DFT results

With transition-state theory on r2SCAN+rVV10, we obtain for the reaction Zn-O + H2 → Zn-H + H-O of one molecule with one Zn-O bond in vitreous ZnSnO3 (at one 1.99 Å bond picked as typical, with the attacked Zn bonded to 4 O, and the leaving O to 4 Zn at angles of 90°, 109° and 113° to the bond) (remark: not checked against measurements; a learned potential made the glass; other bonds change too; the search is unsure in glasses with a metal; reducing the cations instead may be far more favourable; a higher saddle may lie on the way; no tunnelling or back reaction) a log10(r/s⁻¹) for the per-bond rate r at 400 °C and an equilibrium gas pressure of 1 bar of -6.1 and a log10(r/s⁻¹) for the per-bond rate r at 900 °C and an equilibrium gas pressure of 1 bar of -0.6.